Calculated properties

HSE06 run on hexagonal boron nitride, C-vacancy pair (C(B)–V(B)), at the measured lattice, charge 0, spin 1, about Cs symmetry, nucleus: B with 3 N at 1.40 to 1.45 Å, 1.4 Å from the atom with the most spin (remark: not fully relaxed; in a test radical the isotropic part was over 25% off the all-electron value) finished: A(¹¹B) principal value (smallest in magnitude) = 2.64 MHz, boron-11 HFC principal value (second largest in magnitude) = -6.27 MHz, ¹¹B hyperfine tensor eigenvalue of largest magnitude = -9.48 MHz, part of the ¹¹B hyperfine constant a_iso due to core-electron spin polarization = 0.32 MHz